First-principles data

Formula	Space group	Theory	Result
Eu4B4O11F2	C2/c, no. 15	r²SCAN	elastic stiffness constant C46 -4.4 GPa
CdPtRh2O6	Cmmm, no. 65	r²SCAN	atomic volume 11.4 Å³/atom